Calculated properties

InTe (R-3m), -2.4% biaxial strain in the (0001) plane
functional: r2SCAN+D3(BJ)
strain normal to the (0001) plane: 1.534 %

ZnMg5S2Te4 (P3m1, #156), ε_biax = +1.2% in the (0001) plane
functional: HSE06
strain normal to the (0001) plane: -0.832 %

Mg2SiO4 (P-3m1), +3% biaxial strain in the (0001) plane
functional: r²SCAN
strain normal to the (0001) plane: -1.054 %

Sn3TeSe5 (R3, #146), ε_biax = +1.5% in the (0001) plane
functional: r2SCAN+rVV10
strain normal to the (0001) plane: -1.603 %

PbGa2Br6 (R3, #146), ε_biax = -1.5% in the (0001) plane
functional: HSE06+D3
strain normal to the (0001) plane: 0.373 %

In2AlN3 (P3m1), -1% biaxial strain in the (0001) plane
functional: r²SCAN
strain normal to the (0001) plane: 0.549 %

GaAlP2 (R3m), +0.75% biaxial strain in the (0001) plane
functional: r²SCAN
strain normal to the (0001) plane: -0.346 %

AlGaB3N5 (R3m, #160), ε_biax = +0.75% in the (0001) plane
functional: r²SCAN
strain normal to the (0001) plane: -0.195 %

La2GaAl2Ge (P-6m2), +1% biaxial strain in the (0001) plane
functional: r²SCAN
strain normal to the (0001) plane: -0.732 %

CdPb2I6 (P-31m, #162), ε_biax = -2.25% in the (0001) plane
functional: HSE06+D3
strain normal to the (0001) plane: 1.961 %

PtO2 (P63mc, #186), ε_biax = +1% in the (0001) plane
functional: r2SCAN+D3(BJ)
strain normal to the (0001) plane: -1.210 %

hexagonal diamond Si (P63/mmc), +1.5% biaxial strain in the (0001) plane
functional: r²SCAN
strain normal to the (0001) plane: -0.434 %

Al6PAs2Sb3 (P3m1), +1.5% biaxial strain in the (0001) plane
functional: r²SCAN
strain normal to the (0001) plane: -0.627 %

Sn6SiC (P3m1, #156), ε_biax = +1.5% in the (0001) plane
functional: r²SCAN
strain normal to the (0001) plane: -0.695 %

MgZrN2 (R-3m), -3% biaxial strain in the (0001) plane
functional: r²SCAN
strain normal to the (0001) plane: 1.136 %

Si2CGe (P3m1), +2.4% biaxial strain in the (0001) plane
functional: r²SCAN
strain normal to the (0001) plane: -0.673 %